{"compound": "RuO4/Ru(10-11) adsorption system", "method": "detailed balance with unit sticking on optB88-vdW//rev-vdW-DF2", "remark": "the same calculation in rev-vdW-DF2 missed its lab check on binding energies; some starts fell apart, so it may be short-lived", "log₁₀ of the desorption rate coefficient in s⁻¹ at 200 °C": -48.7, "log₁₀ of the desorption rate coefficient in s⁻¹ at 300 °C": -37.3, "log₁₀ of the desorption rate coefficient in s⁻¹ at 400 °C": -29.4}
{"compound": "chd adsorbed on Al-terminated Al3Ti(110)", "system": "chd: 1,3-cyclohexadiene", "method": "detailed balance with unit sticking on r²SCAN+rVV10//rev-vdW-DF2", "remark": "the same calculation in rev-vdW-DF2 missed its lab check on binding energies", "log₁₀ of the desorption rate coefficient in s⁻¹ at 200 °C": 9.0, "log₁₀ of the desorption rate coefficient in s⁻¹ at 300 °C": 10.3, "log₁₀ of the desorption rate coefficient in s⁻¹ at 400 °C": 11.2}
{"compound": "RhH(PF3)4 adsorbed on the Al/Rh-terminated RhAl(110) surface", "method": "detailed balance with unit sticking on rev-vdW-DF2", "remark": "this method missed its lab check on binding energies", "log₁₀ of the desorption rate coefficient in s⁻¹ at 200 °C": 12.1, "log₁₀ of the desorption rate coefficient in s⁻¹ at 300 °C": 13.0, "log₁₀ of the desorption rate coefficient in s⁻¹ at 400 °C": 13.6}
{"compound": "C6H6 adsorbed on Mo/N-terminated β-Mo2N(001)", "method": "detailed balance with unit sticking on optB88-vdW//rev-vdW-DF2", "remark": "the same calculation in rev-vdW-DF2 missed its lab check on binding energies", "log₁₀ of the desorption rate coefficient in s⁻¹ at 200 °C": -9.5, "log₁₀ of the desorption rate coefficient in s⁻¹ at 300 °C": -4.8, "log₁₀ of the desorption rate coefficient in s⁻¹ at 400 °C": -1.6}
{"compound": "Al(CH3)2Cp adsorbed on Al/Co-terminated CoAl(110)", "method": "detailed balance with unit sticking on r²SCAN+rVV10//rev-vdW-DF2", "remark": "the same calculation in rev-vdW-DF2 missed its lab check on binding energies; some starts fell apart, so it may be short-lived; the slab's lower magnetic state isn't used", "log₁₀ of the desorption rate coefficient in s⁻¹ at 200 °C": -5.5, "log₁₀ of the desorption rate coefficient in s⁻¹ at 300 °C": -1.0, "log₁₀ of the desorption rate coefficient in s⁻¹ at 400 °C": 2.2}
{"compound": "Ru(EtCp)2 adsorbed on Ru/Si-terminated CsCl-type RuSi(110)", "method": "detailed balance with unit sticking on optB88-vdW//rev-vdW-DF2", "remark": "the same calculation in rev-vdW-DF2 missed its lab check on binding energies", "log₁₀ of the desorption rate coefficient in s⁻¹ at 200 °C": 7.1, "log₁₀ of the desorption rate coefficient in s⁻¹ at 300 °C": 8.9, "log₁₀ of the desorption rate coefficient in s⁻¹ at 400 °C": 10.1}
{"compound": "adsorbed CO on silicon-terminated MoSi2(10-11) (hexagonal polymorph)", "method": "detailed balance with unit sticking on optB88-vdW//rev-vdW-DF2", "remark": "the same calculation in rev-vdW-DF2 missed its lab check on binding energies", "log₁₀ of the desorption rate coefficient in s⁻¹ at 200 °C": 2.3, "log₁₀ of the desorption rate coefficient in s⁻¹ at 300 °C": 4.6, "log₁₀ of the desorption rate coefficient in s⁻¹ at 400 °C": 6.3}
{"compound": "Ir(CH2CHCH2)3/Ir(111) adsorption system", "method": "detailed balance with unit sticking on optB88-vdW//rev-vdW-DF2", "remark": "the same calculation in rev-vdW-DF2 missed its lab check on binding energies", "log₁₀ of the desorption rate coefficient in s⁻¹ at 200 °C": 2.9, "log₁₀ of the desorption rate coefficient in s⁻¹ at 300 °C": 5.5, "log₁₀ of the desorption rate coefficient in s⁻¹ at 400 °C": 7.3}